CoAlNi (P3m1, No. 156) / vdW-DF-cx / net moment: 0.00 μB per atom
Ba2TiSnO6 (Fm-3m, No. 225) / optB88-vdW / volume: 13.9 Å³ per atom
zinc-blende InAs (F-43m, No. 216), -2% biaxial strain in the (001) plane / GFN1-xTB (tight binding) / lowest optical phonon at the zone centre (negative if imaginary): 231.2 cm⁻¹
alpha-CaAlF5 (C2/c), +3% shear strain between [001] and [010] / PBE+D3(BJ) / mean electron mass: 0.57 electron masses
SnSb2Se2Te2, two-dimensional structure / rVV10 (remark: doubtful) / ionization potential: 4.72 eV
NbH (I4/mmm, No. 139) / LDA / density of states within about 0.2 eV of the Fermi level: 0.539 states/eV per atom / mean Fermi velocity: 4.751 10⁵ m/s
Mg2SO4 (P2/c, No. 13) / SevenNet-l3i5 (machine-learned potential) / bulk modulus: 33 GPa
ZrTa2N3 (C2/m, No. 12), at 5 GPa / PBE / density of states within about 0.4 eV of the Fermi level: 0.382 states/eV per atom